Computed values

cassiterite (SnO2), aluminum–tantalum defect pair (Al_Sn–Ta_Sn), charge +1, spin 1/2, about Cs symmetry, nucleus: Ta with 6 O at 1.92 to 2.06 Å, part of the defect, 4.7 Å from the atom with the most spin; HSE06 (remark: transition-metal guests' couplings missed their lab check; the PAW potential made test molecules' isotropic parts too large; the isotropic part lacks core polarization; in a test radical the isotropic part was over 25% off the all-electron value); isotropic hyperfine coupling constant of ¹⁸¹Ta: -0.57 MHz
monoclinic ZrO2, nitrogen–tantalum defect pair (N_O–Ta_Zr), charge +1, spin 1/2, on the O site with 3 Zr at a mean 2.09 Å, about C1 symmetry, nucleus: Ta with 6 O at 1.93 to 2.20 Å and 1 N at 2.03 Å, part of the defect, 2.03 Å from the atom with the most spin; PBEsol on HSE06 geometries (remark: transition-metal guests' couplings missed their lab check; this charge is never the stable one; the PAW potential made test molecules' isotropic parts too large; the isotropic part lacks core polarization); isotropic hyperfine coupling constant of ¹⁸¹Ta: -66.6 MHz
monoclinic HfO2 (P21/c), Ta on Hf's site next to interstitial N, charge +1, spin 1/2, about C1 symmetry, nucleus: Ta with 7 O at 2.00 to 2.27 Å and 1 N at 2.10 Å, part of the defect, 2.1 Å from the atom with the most spin; HSE06 (remark: transition-metal guests' couplings missed their lab check; this charge is never the stable one; the PAW potential made test molecules' isotropic parts too large; the isotropic part lacks core polarization; in a test radical the isotropic part was over 25% off the all-electron value); isotropic hyperfine coupling constant of ¹⁸¹Ta: -34.9 MHz